DFT results

When the (10-11) surface of Co2Zr25Br48 [R3m] is calculated with r²SCAN+rVV10, the surface formation energy is 0.54 J/m^2.
We ran DFT-r2SCAN on BaSc<sub>24</sub>S<sub>25</sub> [I4/m, #87] and found that its total magnetic moment per atom is 0.00 Bohr magnetons per atom.
We ran DFT-HSE06 on Li<sub>2</sub>MgHfO<sub>4</sub> [P2/c, #13] and found that its computed minimum direct band gap is 6.83 eV.
We ran DFT-r2SCAN on Ti<sub>3</sub>V<sub>2</sub>Si<sub>3</sub> [P6<sub>3</sub>/mcm, #193] and found that its mean atomic volume is 14.3 Å^3/atom.
When Mg<sub>3</sub>Co<sub>2</sub>Ga<sub>7</sub> (11-1) [C2/c, #15] (treated as non-magnetic) is calculated with DFT-r2SCAN, the surface formation energy is 1.02 J/m^2.
We ran the study of a defect (r²SCAN+rVV10, against HSE06's band edges) on antisite As on the S sublattice in As<sub>4</sub>S<sub>6</sub> [Fd-3m, #227] and found that its defect formation energy (DFE) with E<sub>F</sub> at the center of the band gap, under defect-favoring growth conditions is 1.47 eV.
When Rb<sub>3</sub>Sc<sub>8</sub>S<sub>12</sub> [P2/m, #10] is calculated with r²SCAN+rVV10, the bulk modulus K is 53 GPa.
When TlMo<sub>3</sub>Se<sub>3</sub> (12-30) [P6<sub>3</sub>/m, #176] is calculated with DFT-r2SCAN, the surface formation energy is 0.17 J/m^2.
We ran DFT-r2SCAN on the (011) surface of Na3SbO4 [P2/c] and found that its surface formation energy is 0.72 J/m^2.
We ran DFT-r2SCAN on ScTiCo<sub>2</sub>Si<sub>2</sub> (012) [Pmn2<sub>1</sub>, #31] and found that its surface formation energy is 2.17 J/m^2.
We ran DFT-r2SCAN on Ag4TiSiS6 [P3] and found that its total magnetic moment per atom is 0.00 Bohr magnetons per atom.
We ran r²SCAN+D4 on Hg<sub>3</sub>Bi<sub>2</sub>Sb<sub>2</sub> [R3m, #160] and found that its density is 9.84 g/cm³, its energy relative to competing phases is 35 meV atom⁻¹ and its DOS at E<sub>F</sub> is 0.27 per eV per atom.